Q: What does HISS give for a vacancy of Hf in monoclinic HfO2 (P21/c) (net spin 0 μB at charge -2 and 1 μB at charge -3, in a metastable form at charge -2) (remark: one charge is never the lowest (negative U); a lower electronic state was found; the carrier changes its orbital on the way; one vibration describes it poorly; such barriers missed their lab check, and real ones can be far lower)?
A: The nonradiative electron capture barrier in the Marcus approximation, charge state -2 before capture is 0.01 eV.

Q: What does rev-vdW-DF2 give for adsorbed HCOOH on Mo(110) with preadsorbed Cl at 8.9 atoms/nm² (1.12 nm² cell) (remark: this method missed its lab check on clean surfaces)?
A: The chemisorption or physisorption energy (negative if bound) is -0.24 eV.